| crystal | symmetry | case | theory | remark | result | observed |
|---|---|---|---|---|---|---|
| SnGeBi₄Te₈ | - | freestanding sheet, +2% uniaxial strain in its plane, at right angles to a shortest lattice vector, other dimensions held | DFT (LDA) | doubtful: the gap is so narrow that the bands may be crossed or inverted | theoretical smallest direct gap 0.430 eV | - |
| antiperovskite Sc₃BPb | - | - | DFT-PBE | - | bulk modulus 79 GPa | - |
| rhombohedral magnesium silicon nitride | R-3m, rhombohedral | - | DFT-PBE | - | theoretical band gap 4.17 eV | MgSiN2 (Pna21): band gap 5.6 eV (X-ray emission and absorption) |
| GaAl3As3Sb | Cm | +4.5% shear strain between [001] and [010] | GLLB-SC | doubtful | mean electron effective mass 0.39 electron masses | - |